Calculated properties

Compound, Symmetry, System, observed, Theory, Remark, Result
Sb adatom on a freestanding InSe monolayer, -, -, -, rev-vdW-DF2, the same atoms are lower as another defect; such values missed their lab check, ε(0/−) − Ev 0.81 eV; Ec − ε(0/−) 0.65 eV; vacuum-aligned ε(0/-1) -5.34 eV
SiH2N(CH3)2 adsorbed on Si-terminated MnP-type RhSi(011) (axes b < a < c), -, -, -, rev-vdW-DF2, this method missed its lab check, "formation energy with CH4(g), NH3(g), SiH4(g) and H2(g) as reference species -0.75 eV"
elementary step SiHBr3* + * → SiBr3* + H* on tetragonal MoSi2(112) with Si termination, -, -, -, rev-vdW-DF2, not checked against measurements, ΔrE for separately adsorbed species -1.30 eV
diamond (carbon), -, "Fe interstitial defect (Fe_i), charge -2", -, PBEsol, "from a small supercell, whose images affect the defect strongly", on-site IFC of Fe (softest axis) 39.3 eV/Å²; on-site IFC of Fe (intermediate axis) 55.2 eV/Å²; on-site force constant of Fe along the stiffest direction 78.5 eV/Å²
neutral Na atom interacting with a neutral Fe atom in vacuum, -, "lowest electronic state found, relative to the separate atoms", -, scalar-relativistic Hartree-Fock, not checked against measurements, interatomic potential at 1.6 Å 6.859 eV; interatomic potential at 1.8 Å 4.190 eV; interatomic potential at 2 Å 2.701 eV; interatomic potential at 2.2 Å 1.683 eV; interatomic potential at 2.4 Å 0.989 eV
the gas-phase silylation AlH(CH3)2 + SiH2Cl2 → AlH(SiHCl2)(CH3) + CH4, -, -, -, transition-state theory with Eckart tunneling on PW6B95-D3(BJ)//ωB97X-D3(BJ), not checked against measurements, "log10 k at 100 °C (high-pressure limit, k in cm³ molecule⁻¹ s⁻¹) -30.4; log10 k at 200 °C (high-pressure limit, k in cm³ molecule⁻¹ s⁻¹) -27.1; log10 k at 300 °C (high-pressure limit, k in cm³ molecule⁻¹ s⁻¹) -24.9; log10 k at 400 °C (high-pressure limit, k in cm³ molecule⁻¹ s⁻¹) -23.3"
extra O atom at an interstitial site near the amorphous Al2O3/amorphous InGa3Zn2O8 interface, -, "1.6 Å into the amorphous InGa3Zn2O8 from interface 2, bonded to 1 O at charge +2, bonded to 2 Ga + 1 Zn at charge -2", -, HSE06, one site in one model; a metastable level; the glass itself may hold the carrier; includes a wider rearrangement of the stack; this method missed its lab check, "(0/-1) charge transition level above the VBM of amorphous InGa3Zn2O8 2.31 eV; EC − Et (0/-1, a-InGa3Zn2O8) 0.55 eV; (0/-1) charge transition level above the VBM of amorphous Al2O3 1.93 eV; EC − Et (0/-1, a-Al2O3) 3.51 eV"
OH-terminated a-MoO3 (4.1 OH/nm²) as a model for molybdenum native oxide, -, "reaction C3H9OSi* + H2 → C3H10OSi + H* at a full inhibitor layer of (dimethylamino)trimethylsilane (bound by SiMe3(NMe2) + H* → SiC3H9* + C2H7N; 2.7 per nm²), 1.46 nm² cell", -, r2SCAN+rVV10, one patch of a glass that a learned potential made, transition-state Bader charge of the reacting O atom -1.44 e
peroxo species hosting self-trapped holes (charge state +2) in reduced-density a-InGaZnO4 (5.53 g/cm³), -, "on atoms within a few Å of an O site at the top of the valence band, originally bonded to Ga at 1.82 Å, Zn at 2.03 Å, In at 2.05 Å, Fermi level at the conduction band minimum, against the perfect film", -, HSE06, "a learned potential made the glass; not checked against measurements, and a related check on crystals missed; one site in one model", ΔEf (charge +2) 3.06 eV
SiBr4 precursor or reactant on an unpassivated α-Al2O3(0001) surface, -, "coverage 0.73 per nm², reacted: split into SiBr3 (on Al and O) and Br (on Al), 1 Br-Si bond opened", -, HSE06-D3//r2SCAN+rVV10, not checked against measurements; other products may be lower, "reaction energy for chemisorption from the gas, with reaction at the surface (negative = exothermic) -3.97 eV"
barium-doped tetragonal Hf0.5Zr0.5O2 (space group P42/nmc) with Ba on 3.12% of its cation sites and compensating vacancies on 1.56% of its O sites, -, "clamped to the polar phase's (111) plane at +2% biaxial strain, in its own lowest orientation, one quasi-random Zr16Hf15BaO63 cell", -, r2SCAN+rVV10, "this method missed its lab check; the tetragonal cell is distorted, and is tetragonal only on average", "average clamped static dielectric constant 30.9; out-of-plane static dielectric constant (constant strain, fourfold axis ~55° from the surface normal) 25.6; lowest principal clamped static permittivity ε^S 25.0; intermediate principal component of the static permittivity tensor (clamped) 26.2; highest principal static k value at fixed strain 41.4"
amorphous In-Ga-Zn oxide (In:Ga:Zn = 1:3:2), -, "O atom (bonded to 2 Ga and 1 Zn; 3.03 Å from the defect) at interstitial H (charge -1; as a hydroxyl; nearest metals Ga at 2.4 Å, Zn at 2.5 Å, Zn at 2.5 Å, Zn at 2.7 Å and Ga at 2.7 Å)", -, HSE06 on r2SCAN geometries, "such values missed their lab check; a learned potential made the glass; metals trap two of the electrons, and in HSE06 such forms are almost never as stable as charge +1; includes a lasting rearrangement of the glass", oxygen-17 quadrupolar coupling C_Q 5.15 MHz
niobium disilicide, P6222, "freestanding 0.48-nm-diameter nanowire oriented along the [2-1-10] direction, 6 atoms per repeat, as Nb2Si4", "undoped NbSi2 (P6222): band gap 0 eV (a metal, no gap)", RPBE on rescaled r2SCAN geometries, partly reconstructed from the ideal cut, computed bandgap 0.13 eV
cubic rhenium trioxide, Pm-3m, r2SCAN structure, -, LAK + Boltzmann transport with a constant mean free path, not checked against measurements, "transverse Lorentz-force magnetoresistance Δρ/ρ (mean over three axes, B × MFP = 100 T nm) 0.35 %; transverse Lorentz-force magnetoresistance Δρ/ρ (mean over three axes, B × MFP = 1000 T nm) 12 %; orbital Δρ∥/ρ0 averaged over three axes at Bℓ = 100 T·nm 0.086 %; orbital Δρ∥/ρ0 averaged over three axes at Bℓ = 1000 T·nm 1.9 %"
P42/nmc tetragonal ZrO2 containing 12.5% lutetium and 12.5% tantalum on the metal sites, -, "stress-free, one quasi-random Zr24Lu4Ta4O64 cell", -, r2SCAN+rVV10, -, effective number of nearest neighbors of Lu 7.6; average bond distance of Lu to its bonded neighbors 2.278 Å; effective number of nearest neighbors of Zr 6.8; average bond distance of Zr to its bonded neighbors 2.156 Å; effective number of nearest neighbors of Ta 4.8; average bond distance of Ta to its bonded neighbors 1.947 Å
a-GaZnO (Ga:Zn = 1:1), -, "Ga atom (neighbours O at 1.82, 1.85, 1.86 and 1.93 Å; nearest metal Ga at 2.83 Å; 4.56 Å from the defect) at an O vacancy (charge +1; the missing O was bonded to 2 Ga and 1 Zn; nearest metals Ga at 1.8 Å, Zn at 2.1 Å, Ga at 2.6 Å, Zn at 3.2 Å and Ga at 3.5 Å)", -, HSE06 on r2SCAN geometries, a learned potential made the glass; this form is never the stable one in HSE06, l = 0 component of the spin population in the atom's PAW augmentation sphere 0.004 electrons; l = 1 projected spin population in the atom's PAW augmentation sphere 0.005 electrons; on-site d spin population (PAW sphere) 0.001 electrons
wurtzite gallium nitride, P63mc, "N–N defect pair (N_i–N_i), charge +1, spin 1/2, about C1 symmetry, nucleus: N with 1 N at 1.39 Å and 3 Ga at 1.95 to 2.05 Å, 1.39 Å from the atom with the most spin", -, PBEsol on HSE06 geometries, -, a_iso(¹⁴N) 6.29 MHz; ¹⁴N anisotropic hyperfine constant b (A∥ = a + 2b) 2.99 MHz; ¹⁴N NQCC 3.96 MHz; net unpaired spin inside the atomic Voronoi polyhedron 0.057 electrons
the gas-phase ion-pair formation e⁻ + BrCl → Br⁺ + Cl⁻ + e⁻, -, -, -, CCSD(T)//ωB97X-D3(BJ), not checked against measurements, "Eth (thermochemical, 0 K) 10.27 eV"
bare (110)-oriented molybdenum surface, -, "C atom (bonded to 2 C and N, and to Mo of the surface) of intact adsorbed aniline, coverage 0.89 per nm²", -, r2SCAN ΔSCF on r2SCAN+rVV10 geometries, not checked against measurements, "core-level C 1s binding-energy shift (relative to C bonded to N and 2 C in gaseous aniline, after adding the adsorbate-free surface's work function) -0.87 eV; initial-state part of the C 1s shift (relative to C bonded to N and 2 C in gaseous aniline, after adding the adsorbate-free surface's work function) 2.23 eV; final-state (screening) part of the C 1s shift (relative to C bonded to N and 2 C in gaseous aniline, after adding the adsorbate-free surface's work function) -3.10 eV"
diamond cubic Si, Fd-3m, "Sn on Si's site next to interstitial F, charge -1, C3v symmetry, atom: the defect's F, with 1 Si as neighbours", -, HSE06 at r2SCAN's lattice, -, "Einstein wavenumber ν̃_E in the stiffest direction with the remaining atoms held fixed (supercell of 64 sites, one k-point) 344 1/cm"
lanthanum-doped tetragonal HfO2 (space group P42/nmc) with La on 12.5% of its cation sites and compensating vacancies on 3.12% of its O sites, -, "clamped to the polar phase's (111) plane at 0% biaxial strain, in its own lowest orientation, one quasi-random Hf28La4O62 cell", -, LDA, "not checked against measurements; the tetragonal cell is distorted, and is tetragonal only on average; nearer to cubic than to tetragonal", one third of the trace of the optical dielectric tensor 5.12
"yttrium-doped Hf0.5Zr0.5O2, antipolar orthorhombic phase (Pbca), 6.25% of cation sites doped, 1.56% of oxygen sites vacant as compensation", -, "clamped to the polar phase's (111) plane at -1% biaxial strain, in its own lowest orientation, one quasi-random Hf15Zr15Y2O63 cell", -, r2SCAN+rVV10, -, "volume per cation site 33.29 Å^3; (σxx + σyy)/2 with z along the plane normal, tensile positive -3.6 GPa"
B substituting for Si at the coincidence interface of tetragonal MoSi2(110) with Ti-terminated TiN(111), -, "most stable site, one solute atom per 0.71 nm², matched at 4:9 surface cells, rotated by 0.1°, TiN strained by 0.9% and 0.6%", -, r2SCAN, "an idealized interface, with no sites tried inside the TiN", nearest Mo neighbor distance of the B solute 2.29 Å; nearest Si neighbor distance of the B solute 2.32 Å; nearest Ti neighbor distance of the B solute 2.34 Å; atoms-in-molecules (AIM) charge of the B solute atom -0.83 e; Hirshfeld-projected local moment on the B impurity atom 0.00 μ_B; Voronoi volume of the B solute 11.4 Å^3
hydroxylated m-ZrO2(-111) with 4.5 bridging OH/nm², -, "reaction Si(nPr)(OMe)3 → Si(nPr)(OMe)2* + OMe* (Si(nPr)(OMe)3 = trimethoxy(propyl)silane), 1.33 nm² cell", -, HSE06-D3(BJ)//r2SCAN+rVV10, not checked against measurements, "reaction energy with the products still adsorbed, referenced to the separated reactants -2.13 eV"
fragmentation of gaseous RhOCl2⁺ to RhCl2⁺ and a neutral O atom, -, -, -, ωB97M-V//ωB97X-D3(BJ), not checked against measurements; a ground state's spin is unsure, D(0 K) 2.82 eV
CH2CC adsorbed on Ir(211), -, -, -, r2SCAN+rVV10//rev-vdW-DF2, the same calculation in rev-vdW-DF2 missed its lab check, formation energy w.r.t. CH4(g) + H2(g) 2.52 eV
otherwise clean Ge(001)-2×1, -, "reaction C2H5* → H* + C2H4(g) (β-hydride elimination; the group's β H atom goes to a surface Ge atom that is two bonds from its site) at the two atoms of one dimer (Ge-C2H5 and Ge-H), 2.56 nm² cell", -, HSE06-D3(BJ)//r2SCAN+rVV10, not checked against measurements, "activation energy 2.01 eV; activation energy of the reverse reaction starting from the adsorbed products 0.59 eV; overall activation energy, largest rise from any state to a later one, with desorption included 2.10 eV"
fluorinated rutile SnO2(110) (9.3 F/nm²), -, "reaction Sn(hfac)3* + F* + Hhfac(g) → Sn(hfac)4* + HF(g) at a top Sn atom (originally bonded to 5 O and 1 F), 1.29 nm² cell", -, HSE06-D3(BJ)//r2SCAN+rVV10, not checked against measurements; a state may be metastable; crowded by its periodic images; sensitive to the slab's thickness; the last uptake includes an O atom's return to its site, reaction energy of the ligand's uptake 1.88 eV
hydroxylated m-HfO2(-111) with 2.3 terminal and 2.3 bridging OH groups per nm², -, "band of the O-H stretch of OH bonded to Hf (2 modes per cell) at the reacting site before the step Mo(CO)6 → Mo(CO)5* + CO, 1.3 nm² cell", -, r2SCAN+rVV10, not checked against measurements, "infrared intensity I⊥ (per cell, field perpendicular to the surface plane) 27 km/mol"
gaseous AsF4, -, name: arsenic tetrafluoride, -, ωB97X-D3(BJ), -, min. As-F distance (centre to ligand) 1.692 Å; largest As–F separation between centre and ligand 1.760 Å; F-As-F bond angle (min.) 95 °; largest fluorine–arsenic–fluorine bond angle 164 °
"solid Co(C8H12)(C7H7O) (C8H12 has SMILES CC1=C(C)C(C)=C1C, C7H7O has SMILES CC([O-])=C1C=CC=C1)", -, "molecular crystal, space group P-1, 2 formula units per primitive cell", -, rev-vdW-DF2, -, crystal density 1.405 g cm⁻³
the gas-phase oxidative addition Ir(C2H4)Cp + H2O → IrH(C2H4)Cp(OH), -, -, -, transition-state theory with Eckart tunneling on ωB97M-V//ωB97X-D3(BJ), this method missed its lab check on rates; may be far slower at low pressure, "log10 k at 100 °C (high-pressure limit, k in cm³ molecule⁻¹ s⁻¹) -15.1; log10 k at 200 °C (high-pressure limit, k in cm³ molecule⁻¹ s⁻¹) -14.8; log10 k at 300 °C (high-pressure limit, k in cm³ molecule⁻¹ s⁻¹) -14.6; log10 k at 400 °C (high-pressure limit, k in cm³ molecule⁻¹ s⁻¹) -14.4"